First-principles data

Crystal	Space group	Method	Result
Ga3Y2Zn2	Cmcm, orthorhombic	DFT-r2SCAN	density 6.35 g/cm3; E_compound − E_competing phases 7 meV/atom; cohesive energy 3.46 eV atom⁻¹; Fermi-level density of states 0.27 per eV per atom
ZrB	R-3m	r2SCAN+rVV10	bulk modulus B 160 GPa
AlC2Ta2Ti	P63/mmc, hexagonal	DFT-r2SCAN	V/N 12.9 A^3/atom
Ag2HgSnSe4	Pmn21	DFT-PBEsol	formation enthalpy -0.20 eV atom⁻¹